With PBEsol, we obtain for monoclinic Cd$_4$Hg$_2$S$_3$Te$_3$ in Cm, monoclinic a bulk modulus of 48 GPa.
Calculations on orthorhombic ZrTiCu in Imma, orthorhombic with PET-OMAD-S (machine-learned potential) yield a bulk modulus of 107 GPa.
Calculations on tetragonal Mo$_2$NbSb in P4$_2$/mmc, tetragonal with PBEsol yield a bulk modulus of 222 GPa.
With PBEsol, we obtain for tetragonal YNiSiN in P4/nmm, tetragonal a bulk modulus of 164 GPa.